Calculated properties

crystal  symmetry  system  theory  remark  result
m-ZrO2  -  Mn substituting for Zr (MnZr), charge 0, spin 3/2, about C1 symmetry, nucleus: Zr with 7 O at 2.04 to 2.26 Å, 3.12 Å from the atom with the most spin  HSE06  not checked against measurements  quadrupole interaction constant eQV_zz/h for zirconium-91 -20.1 MHz; quadrupole asymmetry parameter 0.24
ZrSiO4  I41/amd  P on Si's site next to a vacancy of Zr, charge 0, spin 1/2, about C1 symmetry, nucleus: Zr with 8 O at 1.97 to 2.38 Å, 2.38 Å from the atom with the most spin  HSE06  this charge is never the stable one  quadrupole interaction constant eQV_zz/h for zirconium-91 -49.1 MHz; quadrupole asymmetry parameter 0.73; spin-up minus spin-down electron count in the atom's Voronoi cell -0.009 electrons; spin-up minus spin-down s occupation in the atom's PAW sphere -0.002 electrons; site-projected net spin of p character (PAW sphere) -0.001 electrons; d-orbital spin population in the atom's PAW sphere -0.006 electrons
HfZrO4  Pc  W–Al defect pair (WHf–AlZr), polar orthorhombic phase, Hf and Zr in alternate (001) planes, charge +2, spin 1/2, about C1 symmetry, nucleus: Zr with 7 O at 2.05 to 2.53 Å, 2.53 Å from the atom with the most spin  PBEsol on HSE06 geometries  -  quadrupole interaction constant eQV_zz/h for zirconium-91 -35.1 MHz; spin-up minus spin-down electron count in the atom's Voronoi cell -0.003 electrons
alpha-quartz SiO2  P3221  Zr on Si's site next to interstitial O, charge -1, spin 1/2, about C1 symmetry, nucleus: Zr with 5 O at 1.95 to 2.06 Å, part of the defect, 2.06 Å from the atom with the most spin  DD-PBE0 on HSE06 geometries  -  quadrupole interaction constant eQV_zz/h for zirconium-91 -37.4 MHz; spin-up minus spin-down electron count in the atom's Voronoi cell -0.027 electrons